DFT results

cubic RbCdF3 (space group Pm-3m) by SCAN -> average electron effective mass 0.44 mₑ
Zn2SeTe (space group P3m1) by PBE -> average electron effective mass 0.08 mₑ
MgZnSeTe (space group No. 25), under biaxial strain of +1.5% in the (001) plane, other dimensions fixed by PBEsol -> average electron effective mass 0.13 mₑ
BaSrHf₂O₆ (space group No. 123), uniaxially strained by -1.2% along [110] by PBEsol -> average electron effective mass 0.46 mₑ
Ba₂AlTaO₆ (space group No. 225) by SCAN -> average electron effective mass 0.88 mₑ
BaSrZr2O6 (space group Imm2), at 8 GPa by LDA -> average electron effective mass 0.62 mₑ
KBiZr₂O₆ (space group No. 123) by PBEsol -> average electron effective mass 0.43 mₑ
Al2B2N3As (space group Pmm2) by LDA -> average electron effective mass 0.32 mₑ
Hf₂ZrTiO₈ (space group No. 38) by PBEsol (remark: doubtful) -> average electron effective mass 1.34 mₑ
Mg₄HfZrO₈ (space group No. 12), lattice parameters set to Mg₄HfTiO₈ values by r2SCAN+rVV10 -> average electron effective mass 1.04 mₑ
AlIn2GaO6 (space group R3) by PBEsol -> average electron effective mass 0.22 mₑ
Sb₄S₃Se₃ (space group No. 26) by PBEsol+D3 -> average electron effective mass 0.40 mₑ